Computed values

| formula | space group | case | expt. | functional | remark | result |
|---|---|---|---|---|---|---|
| Ca3P2O8 | C2/m | - | Ca3P2O8 (phase not stated): formation enthalpy = -4120.8 kJ/mol (single crystal, 298 K) | r²SCAN | - | E_f -3.12 eV per atom |
| La3ZnGa2 | P4/mmm | - | - | PBEsol | - | E_f -0.47 eV per atom |
| ordered In0.5Ga0.25Al0.25Sb | P3m1 | - | - | r²SCAN+D4 | doubtful: it includes the strain energy of another functional's geometry | E_f -0.19 eV per atom |
| 3R-niobium disulphide | - | biaxial ε_∥ = -1%, (0001) plane | unstrained NbS2 (2H, P63/mmc): band gap = 0 eV (a metal, no gap) | HSE06+D3(BJ) | - | calculated VBM–CBM gap 0.00 eV |